Simulation summary

Formula	Symmetry	Method	Result	lab value
zinc-blende GaP	F-43m	PBE	shear modulus (Hill average) 51.21 GPa; Young's modulus (Hill average) 125.6 GPa; elastic constant C11 125.1 GPa; elastic constant C12 52.38 GPa; elastic constant C44 64.43 GPa	shear modulus 56.5 GPa, Young's modulus 142 GPa, C11 141 GPa, C12 63 GPa (cubic, single crystal, 298 K), C44 70.33 GPa (single crystal, 300 K)
CdCu3S2Se2	P3m1	PET-OMAD-S (machine-learned potential)	shear modulus (Hill average) 11.50 GPa; Young's modulus (Hill average) 32.77 GPa; elastic constant C11 86.21 GPa; elastic constant C12 63.29 GPa; elastic constant C13 60.31 GPa; elastic constant C33 115.3 GPa	-